## rutile germanium dioxide, germanium-site magnesium (Mg_{Ge})
hybrid DFT (HSE06) results
remark: a further charge may be stable
maximum stable charge state: 0.00 e
lowest stable charge state: -2 e

## hydroxylated m-HfO2(-111) with terminal and bridging OH coverages of 2.3 and 2.3 nm⁻², C atom (bonded to H, 2 C and Hf; one of 8 alike) of intact adsorbed Hf(MeCp)2Me(OMe), surface concentration Γ = 0.76 nm⁻²
HSE06 ΔSCF on r²SCAN+rVV10 geometries results
remark: not checked against measurements
core-level C 1s binding-energy shift (relative to C bonded to H, 2 C and Hf in gaseous Hf(MeCp)2Me(OMe), 1.41, 1.42 and 2.53 Å from its heavy neighbours): -0.24 eV

## TaRuTe4 in Pmn21, no. 31, relaxed using the r2SCAN functional, a the shortest axis and c the longest
r²SCAN + spin-orbit coupling + Boltzmann transport with a constant mean free path results
remark: the same calculation in r2SCAN missed its lab check; without dispersion, so weakly bound layers or chains may lie too far apart; a component's sign depends on the scattering that is assumed; so anisotropic that a polycrystal's value can lie far from the mean
low-field Hall coefficient R0 for H ∥ a at T = 295 K: 36.8 ×10⁻¹⁰ m³/C
ordinary Hall coefficient R0 at 295 K in a weak field parallel to b (negative for electron-like carriers): 3.96 ×10⁻¹⁰ m³/C
ordinary Hall coefficient R0 in the low-field limit (T = 295 K, H ∥ c, negative for electrons): 6.42 ×10⁻¹⁰ m³/C
directionally averaged low-field Hall coefficient R0 at T = 295 K: 15.7 ×10⁻¹⁰ m³/C

## hydrolysis of the Si–N bond in the silicon nitride cluster model Si(OH)3-NHSi(OH)3 by water in aqueous solution, model with 3 extra explicit waters, reacting associatively in pure water
PBE0-D3(BJ)/SMD//B3LYP-D4 results
remark: this method missed its lab check
relative free energy of the product complex (PC) at 25 °C, with the sum of the isolated reactants set to zero: -32.3 kJ/mol

## gas-phase silylation Cu(P(CH3)3)(acac) + SiH4 → Cu(P(CH3)3)(SiH3) + Hacac, Hacac: acetylacetone (enol), acac: acetylacetonate
PW6B95-D3(BJ)//ωB97X-D3(BJ) results
remark: not checked against measurements
H(TS) − H(separated reactants) at 298 K on the singlet (S = 0) surface: 109.2 kJ/mol

## VCl4 adsorbate on the clean (111) surface of copper, adsorbed as the whole molecule, 1.14 per square nanometre
r²SCAN+rVV10 results
shortest V-Cu bond length between adsorbate and surface: 2.49 Å
shortest adsorbate–surface Cl–Cu distance: 2.33 Å
largest change in V–Cl bond distance upon adsorption: 0.359 Å

## bare (0001) face of ruthenium, reaction EtOH → C2H5O* + H* (by C-H scission; EtOH = ethanol), surface cell area 1.01 nm²
r²SCAN+rVV10 results
remark: not checked against measurements
reaction energy from the separated reactants to the adsorbed products: -1.32 eV

## wurtzite-structure Al0.67Sc0.33N with 8.33% of its cation sites occupied by B, (0001) film, equibiaxial strain -2%, one SQS realization, cell contents Al28Sc16B4N48
r²SCAN+rVV10 results
mean Al charge state from Bader partitioning, positive for electron loss: 2.50 e
mean Sc charge state from Bader partitioning, positive for electron loss: 1.88 e
mean B charge state from Bader partitioning, positive for electron loss: 2.25 e
mean N charge state from Bader partitioning, positive for electron loss: -2.27 e

## ZrSn2 in Fddd, r2SCAN structure, axes a < b < c
DFT (r2SCAN) results
vF (Fermi-surface average): 8.12 ×10⁵ m/s

## the reaction AlClI* → AlI* + Cl* on Al/Ir-terminated IrAl(110)
RPBE//rev-vdW-DF2 results
remark: this method puts whole depositions too far uphill
energy change of the surface reaction, each species adsorbed on its own: 0.29 eV

## a shorted capacitor of polar (Pca21) Hf0.5Zr0.5O2 (001) between Ta-ended TaN(111) electrodes, 8 cation planes thick, ordered alloy, rock-salt TaN strained to fit the film, abrupt single-domain model, polarization counted from cubic fluorite, at the interface that the polarization points toward
r²SCAN+rVV10 results
remark: not checked against measurements; an electrode reconstructed
distance between the film's outermost cation plane and the first electrode plane: 2.55 Å
electrode rumpling (first atomic layer): 0.40 Å
Bader charge per unit area of the electrode half nearer the interface: 1.38 e/nm²
mean Bader charge on the outermost oxygen atoms of the film: -1.32 e
maximum height of the film's O atoms above its outermost cation plane: 1.01 Å

## one Mn adatom on free-standing graphene with a V2(H)4 divacancy, i.e. one H bonded to each of the 4 rim atoms
rev-vdW-DF2 on r²SCAN+rVV10 geometries results
remark: not checked against measurements; assumes that the spin changes freely
penetration barrier through the sheet from the most stable site: 0.41 eV

## hydrogenated amorphous silicon carbonitride (a-SiCN:H, 21 at.% H, Si46N32C26H28 cell), reaction Si-N + H2O → Si-OH + H-N of one molecule with one Si-N bond, representative scissile bond of 1.79 Å, attacked Si center 4-fold coordinated by N, departing N 3-fold by Si, angled 115° and 124° from that bond
r²SCAN+rVV10 results
remark: this method missed its lab check on reaction energies; the glass is a bond-switching model; this glass's gap and easiest reactions may be those of defects
energy of reaction from the separated gas molecule and glass, negative when energetically favored: 1.41 eV

## the gas-phase dissociative electron attachment e⁻ + SiHBr3 → SiHBr2 + Br⁻
B2GP-PLYP-D3(BJ)//ωB97X-D3(BJ) results
remark: not checked against measurements
thermodynamic threshold energy at 0 K: 0.59 eV

## alpha-quartz SiO2 in P3221, C on O's site next to C on Si's site, charge +1, spin 1/2, about C1 symmetry
hybrid DFT (HSE06) results
spin population summed over all C atoms: 0.68 electrons
spin population summed over all O atoms: 0.30 electrons
spin population summed over all Si atoms: 0.02 electrons

## nitrogen incorporated in place of oxygen in an amorphous oxide of In, Ga and Zn in the atomic ratio 1:4:1, 3-fold O site, pre-defect bonds to Ga of 1.83/1.87/1.97 Å
HSE06 (relaxed in HSE06) results
remark: a learned potential made the glass; not checked against measurements, and a related check on crystals missed; the RPA puts such levels lower in energy; one site in one model
(+/−) thermodynamic transition level below the conduction band edge: 1.34 eV

## gas-phase dissociation SiMe2(SMe) → SiMe(SMe) + CH3
B2GP-PLYP-D3(BJ)//ωB97X-D3(BJ) results
remark: not checked against measurements
dissociation energy at 0 K: 2.13 eV

## the gas-phase dissociation CF3CHFCHF2 → CHF2CHCF3 + F, parent molecule: 1,1,1,2,3,3-hexafluoropropane
r²SCAN-D4//ωB97X-D3(BJ) results
remark: not checked against measurements
dissociation energy at 0 K: 4.50 eV

## bare (110) face of tungsten, reaction Mo(CO)6 → Mo(CO)5* + CO* at a full inhibitor layer of ethanol (bound by EtOH → C2H5O* + ½ H2; 6.7 per nm²), less one molecule per cell,, A = 1.48 nm², P = 10 Pa
transition-state theory on rev-vdW-DF2//r²SCAN+rVV10 results
remark: not checked against measurements; from a constrained structure, not a true saddle; other bonds change too; the inhibitors move aside, over an unknown barrier; the reference layer relaxed to a lower form; the top may be a constrained point on the way into the layer; with estimated vibrations
log10 of the backward rate constant (s⁻¹) at 250 °C: -18.1

## sapphire (alumina), nitrogen in an interstitial position (N_{i}), charge +2, spin 1/2, about C1 symmetry, nucleus: O with 1 N at 1.37 Å and 3 Al at 1.97 to 2.15 Å, 1.37 Å from the atom with the most spin
hybrid DFT (HSE06) results
remark: a lower, rearranged state exists
¹⁷O isotropic hyperfine coupling constant: -10.9 MHz
¹⁷O axial hyperfine parameter b with A∥ = a + 2b: -15.6 MHz
¹⁷O quadrupolar coupling constant CQ: -12.5 MHz
asymmetry parameter of the electric-field-gradient (EFG) tensor: 0.20
net spin within the atom's Voronoi cell: 0.073 electrons
s-orbital spin population in the atom's PAW sphere: 0.001 electrons

## melt-quenched amorphous InGaZnO4 (quench rate 270 K/ps), Zn atom (bonded to 4 O; 3.82 Å from the defect) at an O vacancy holding one H (charge -1; as H on metal; the missing O was bonded to 2 In and 1 Ga; nearest metals Ga at 1.6 Å, In at 2.1 Å, In at 2.7 Å, Ga at 3.5 Å and Ga at 3.6 Å)
LAK on r²SCAN geometries results
remark: such values missed their lab check; a learned potential made the glass; it may ionize in a larger cell; metals trap two of the electrons, and in HSE06 such forms are almost never as stable as charge +1
nuclear quadrupole coupling constant C_Q of ⁶⁷Zn: 13.3 MHz

## clean (100)-oriented TiN surface, reaction ZnEt2 → C4H9Zn* + H* (by C-H scission, on the surface's metal atoms; ZnEt2 = diethylzinc), surface cell area 1.16 nm²
RPBE//r²SCAN+rVV10 results
remark: r2SCAN+rVV10 missed its lab check on barriers
activation energy from the adsorbed state: 1.92 eV
transition-state energy relative to the separated reactants: 2.25 eV

## an isolated pair of neutral Si and Fe atoms, lowest electronic state found, relative to the separate atoms
scalar-relativistic LDA results
remark: not checked against measurements
pair interaction energy at an interatomic distance of 1.1 Å: 30.26 eV
pair interaction energy at an interatomic distance of 1.2 Å: 18.08 eV
pair interaction energy at an interatomic distance of 1.3 Å: 10.03 eV
pair interaction energy at an interatomic distance of 1.4 Å: 4.775 eV
pair interaction energy at an interatomic distance of 1.5 Å: 1.315 eV
pair interaction energy at an interatomic distance of 1.6 Å: -0.995 eV

## zinc-blende GaP in F-43m, vacancy of Ga next to a vacancy of P, charge +1, spin 1/2, about Cs symmetry, nucleus: Ga with 4 P at 2.35 to 2.38 Å, 2.35 Å from the atom with the most spin
r²SCAN on HSE06 geometries results
net spin within the atom's Voronoi cell: 0.003 electrons

## alpha-gallium oxide, gallium-site lead (Pb_{Ga})
hybrid DFT (HSE06) results
remark: spin-orbit coupling matters here, and is left out; the host's gap may be too narrow; this method missed its lab check
(+/−) thermodynamic transition level above the valence band edge: 3.59 eV
(+/−) thermodynamic transition level below the conduction band edge: 1.05 eV

## an N vacancy near the interface of Si4O5N2 on Si(001), 0.4 Å into the amorphous Si4O5N2 from interface 1, at a site bonded to 3 Si, Fermi level at the VBM of Si, against N2 molecules
HISS results
remark: one site in one model; the defect moves or rebonds away from this site; not checked against measurements
formation energy, charge state +1: 3.06 eV

## wurtzite AlN with B on 16.7% of the cation sites and Lu on 16.7% of the cation sites, stress-free, one quasi-random Al32B8Lu8N48 cell
r²SCAN+rVV10 results
static dielectric constant perpendicular to c at fixed strain: 10.09
static dielectric constant along c at fixed strain: 13.23

## HfCl4 adsorbed on hydroxylated MgO(111), with 13.1 bridging OH per nm², adsorbed as the whole molecule, 1.09 per square nanometre
r²SCAN+rVV10 results
shortest adsorbate–surface Hf–O distance: 2.21 Å
shortest hydrogen bond donated by surface O-H groups, H···Cl distance: 2.05 Å
largest change in Hf–Cl bond distance upon adsorption: 0.217 Å

## hexagonal cadmium selenide, selenium-site germanium (Ge_{Se})
hybrid DFT (HSE06) results
remark: spin-orbit coupling matters here, and is left out
(4+/2+) thermodynamic transition level above the valence band edge: 0.32 eV
(4+/2+) thermodynamic transition level below the conduction band edge: 1.26 eV
(2+/0) thermodynamic transition level above the valence band edge: 0.88 eV
(2+/0) thermodynamic transition level below the conduction band edge: 0.71 eV
(0/−) thermodynamic transition level above the valence band edge: 1.26 eV
(0/−) thermodynamic transition level below the conduction band edge: 0.32 eV

## zirconia (ZrO2) in P42/nmc, no. 137, zirconium-site boron (B_{Zr})
r²SCAN with HSE06 band edges results
remark: a further charge may be stable; this method missed its lab check
maximum stable charge state: 3 e
lowest stable charge state: -1 e

## ZnO (P63mc) with La on 2.78% of the Zn sites (1.2×10²¹ cm⁻³), periodic array of neutral dopants, at the undoped r2SCAN lattice, no spin-orbit coupling
DFT (r2SCAN) results
remark: the same calculation in HSE06 missed its lab check
computed Eg(charged) − Eg(neutral) for the undoped host with as many extra electrons in jellium: -0.025 eV
absorption-edge upshift ΔE (undoped host + jellium, same electron concentration n): 1.335 eV
optical mass m_opt with the donors replaced by host atoms and jellium at the same free-electron count: 0.469 m₀
unscreened Drude plasma energy with the dopants replaced by jellium at the same free-electron density: 1.86 eV

## amorphous multicomponent oxide with In, Ga and Zn cations in a mole ratio of 1:2:1, Ga atom (with a share of the trapped electrons; neighbours O at 1.86, 1.87 and 1.91 Å; nearest metal Zn at 2.70 Å; 1.61 Å from the defect) at an O vacancy (charge 0; the missing O was bonded to 2 Ga and 1 Zn; nearest metals Zn at 1.6 Å, Ga at 1.6 Å, Ga at 1.6 Å, Ga at 3.1 Å and Ga at 3.3 Å)
DFT (r2SCAN) results
remark: a learned potential made the glass
ns(defect) − ns(no defect) within the same atom's sphere: 0.06